Computed values

| crystal | case | theory | relative contribution of the named vibration to the band [%] |
|---|---|---|---|
| α-cristobalite SiO2(101) surface with 4.9 single silanol groups per nm² | band of the bend of CH bonded to two C and Ru (mixed with the C-C stretch of CH bonded to two C and Ru; the highest in wavenumber of 3 such; 2 modes per cell) at the reacting site before the step O-Ru(EtCp)* + N2H4 → O-Ru(NHNH2)* + EtCpH (earlier: Ru(EtCp)(dmpd) binds at O-H and loses dmpd as Hdmpd; dmpd = 2,4-dimethylpentadienyl), 1.6 nm² cell | r2SCAN+rVV10 | 46 |